{"compound": "Co6PtMn5", "space_group": "Cmmm", "method": "r2SCAN", "crystal density [g/cm3]": 9.327, "mean nearest-neighbour (NN) spacing [Å]": 2.497, "unit-cell parameter a [Å]": 4.106, "b lattice parameter [Å]": 12.32, "lattice constant c [Å]": 5.796, "mean distance between the platinum site and the 8 closest atoms [Å]": 2.515}
{"compound": "Ru2BaSiP", "space_group": "I4mm", "method": "r2SCAN", "crystal density [g/cm3]": 6.560, "mean nearest-neighbour (NN) spacing [Å]": 2.548, "unit-cell parameter a [Å]": 4.156, "lattice constant c [Å]": 11.68, "mean distance between the silicon site and the 4 closest atoms [Å]": 2.345}
{"compound": "CoGe2", "space_group": "P42/mnm", "method": "r2SCAN", "crystal density [g/cm3]": 6.841, "mean nearest-neighbour (NN) spacing [Å]": 2.281, "unit-cell parameter a [Å]": 5.638, "lattice constant c [Å]": 3.118, "minimum Co–neighbor distance d_min [Å]": 2.281, "experiment": "CoGe2 (face-centered orthorhombic): density = 7.5 g/cm³"}
{"compound": "Mn6CrTa5", "space_group": "Immm", "method": "r2SCAN", "crystal density [g/cm3]": 13.05, "mean nearest-neighbour (NN) spacing [Å]": 2.570, "unit-cell parameter a [Å]": 4.258, "b lattice parameter [Å]": 6.025, "lattice constant c [Å]": 12.77, "mean distance between the tantalum site and the 8 closest atoms [Å]": 2.613}
{"compound": "PtPdHf2Ge2", "space_group": "Pmc2_1", "method": "PBEsol", "crystal density [g/cm3]": 13.50, "mean nearest-neighbour (NN) spacing [Å]": 2.584, "unit-cell parameter a [Å]": 3.932, "b lattice parameter [Å]": 7.640, "lattice constant c [Å]": 6.582, "mean distance between the hafnium site and the 15 closest atoms [Å]": 3.064}
{"compound": "HfV4CN4", "space_group": "R3m", "method": "PBEsol", "crystal density [g/cm3]": 8.196, "mean nearest-neighbour (NN) spacing [Å]": 2.070, "unit-cell parameter a [Å]": 2.970, "lattice constant c [Å]": 35.83, "mean distance between the vanadium site and the 6 closest atoms [Å]": 2.069}
{"compound": "Sn4PbS5", "space_group": "C2/m", "method": "r2SCAN", "crystal density [g/cm3]": 5.607, "mean nearest-neighbour (NN) spacing [Å]": 2.882, "unit-cell parameter a [Å]": 13.70, "b lattice parameter [Å]": 4.133, "lattice constant c [Å]": 10.12, "cell angle beta (conventional cell) [deg]": 119.5, "experiment": "Sn4PbS5 (montesite): density = 5.66 g/cm³ (natural, massive; species status uncertain)"}
{"compound": "In3SiN", "space_group": "Cmcm", "method": "PBEsol", "crystal density [g/cm3]": 6.846, "mean nearest-neighbour (NN) spacing [Å]": 2.465, "unit-cell parameter a [Å]": 3.432, "b lattice parameter [Å]": 11.99, "lattice constant c [Å]": 9.113, "mean distance between the indium site and the 2 closest atoms [Å]": 2.389}
{"compound": "Pd3NiAu2", "space_group": "P4/mmm", "system": "spins alternating (110) planes", "method": "PBEsol", "crystal density [g/cm3]": 14.56, "mean nearest-neighbour (NN) spacing [Å]": 2.672}
{"compound": "Ag3TiZr2", "space_group": "P4/mmm", "method": "r2SCAN", "crystal density [g/cm3]": 8.186, "mean nearest-neighbour (NN) spacing [Å]": 2.923, "unit-cell parameter a [Å]": 2.958, "lattice constant c [Å]": 12.84, "d_avg (Ag site to first-shell neighbours) [Å]": 3.097}
{"compound": "RuHfTa6", "space_group": "Pmmm", "method": "r2SCAN", "crystal density [g/cm3]": 15.92, "mean nearest-neighbour (NN) spacing [Å]": 2.819}
{"compound": "Co2CaO3", "space_group": "Cmmm", "method": "r2SCAN", "crystal density [g/cm3]": 4.750, "mean nearest-neighbour (NN) spacing [Å]": 2.019, "unit-cell parameter a [Å]": 3.877, "b lattice parameter [Å]": 11.54, "lattice constant c [Å]": 3.219, "mean distance between the cobalt site and the 4 closest atoms [Å]": 1.934}
{"compound": "In4Ga2AsSb5", "space_group": "Pmm2", "method": "r2SCAN", "crystal density [g/cm3]": 5.564, "mean nearest-neighbour (NN) spacing [Å]": 2.681, "unit-cell parameter a [Å]": 4.484, "b lattice parameter [Å]": 13.48, "lattice constant c [Å]": 6.332, "mean distance between the indium site and the 4 closest atoms [Å]": 2.803}
{"compound": "Ti2Nb3Se7Te3", "space_group": "P3m1", "method": "r2SCAN+rVV10", "crystal density [g/cm3]": 6.125, "mean nearest-neighbour (NN) spacing [Å]": 2.623, "unit-cell parameter a [Å]": 3.574, "lattice constant c [Å]": 32.10, "mean distance between the niobium site and the 6 closest atoms [Å]": 2.673}
{"compound": "BaO", "space_group": "P6_3mc", "method": "r2SCAN+rVV10", "crystal density [g/cm3]": 5.330, "mean nearest-neighbour (NN) spacing [Å]": 2.562, "unit-cell parameter a [Å]": 4.453, "lattice constant c [Å]": 11.13, "mean distance between the barium site and the 4 closest atoms [Å]": 2.593, "experiment": "BaO (rock salt, Fm-3m): density = 5.992 g/cm³ (298 K, X-ray density)"}
{"compound": "PtAuSb2", "space_group": "P-3m1", "method": "r2SCAN", "crystal density [g/cm3]": 11.75, "mean nearest-neighbour (NN) spacing [Å]": 2.775, "unit-cell parameter a [Å]": 4.305, "lattice constant c [Å]": 5.598, "mean distance between the antimony site and the 6 closest atoms [Å]": 2.857}
{"compound": "HfCrNb2C4", "space_group": "C2/m", "system": "spins alternating (110) planes", "method": "PBEsol", "crystal density [g/cm3]": 8.979, "mean nearest-neighbour (NN) spacing [Å]": 2.163}
{"compound": "Nb8Cu", "space_group": "I4/mmm", "method": "r2SCAN", "crystal density [g/cm3]": 8.567, "mean nearest-neighbour (NN) spacing [Å]": 2.796, "unit-cell parameter a [Å]": 9.618, "lattice constant c [Å]": 3.381, "mean distance between the copper site and the 8 closest atoms [Å]": 2.789}
{"compound": "HgS", "space_group": "I-4m2", "method": "r2SCAN", "crystal density [g/cm3]": 7.384, "mean nearest-neighbour (NN) spacing [Å]": 2.571, "unit-cell parameter a [Å]": 4.199, "lattice constant c [Å]": 5.934, "mean distance between the mercury site and the 4 closest atoms [Å]": 2.571, "experiment": "HgS (alpha, P3121): density = 8.1 g/cm³ (298 K)"}
{"compound": "NiZr6Se2", "space_group": "P-62m", "method": "r2SCAN", "crystal density [g/cm3]": 7.246, "mean nearest-neighbour (NN) spacing [Å]": 2.747, "unit-cell parameter a [Å]": 7.464, "lattice constant c [Å]": 3.629, "mean distance between the nickel site and the 6 closest atoms [Å]": 2.579}
{"compound": "L12 PdCu3", "space_group": "Pm-3m", "system": "-2% uniaxial strain along [001]", "method": "r2SCAN", "crystal density [g/cm3]": 9.955, "mean nearest-neighbour (NN) spacing [Å]": 2.585, "minimum first-shell distance around Pd [Å]": 2.585, "maximum distance from Pd to its first-shell neighbors [Å]": 2.622, "mean lateral strain ε_lat [%]": 0.844}
{"compound": "WRe4Al", "space_group": "F-43m", "method": "PBEsol", "crystal density [g/cm3]": 16.95, "mean nearest-neighbour (NN) spacing [Å]": 2.683, "unit-cell parameter a [Å]": 7.208, "mean distance between the rhenium site and the 6 closest atoms [Å]": 2.548}
{"compound": "GaHf2C", "space_group": "R3m", "method": "r2SCAN", "crystal density [g/cm3]": 11.20, "mean nearest-neighbour (NN) spacing [Å]": 2.428, "unit-cell parameter a [Å]": 3.266, "lattice constant c [Å]": 21.12, "mean distance between the hafnium site and the 3 closest atoms [Å]": 2.261}
{"compound": "CdMn3O4", "space_group": "R-3m", "method": "PBEsol", "crystal density [g/cm3]": 6.330, "mean nearest-neighbour (NN) spacing [Å]": 2.237, "unit-cell parameter a [Å]": 6.378, "lattice constant c [Å]": 7.624, "mean distance between the manganese site and the 6 closest atoms [Å]": 2.237}